Calculated properties

According to ωB97M-V/SMD//B3LYP-D4 with no outer waters, the aqueous conversion of [Cu(NO3)3(H2O)2]⁻ (square pyramidal, doublet, ligand bound by 3 O) to [Cu(NO3)3(H2O)]⁻ (octahedral, doublet, ligand bound by 5 O) (balanced by liquid water; ligand, in any protonation state: nitrate) (remark: not checked against measurements) has a standard Gibbs energy change at 25 °C of 1.9 kJ/mol.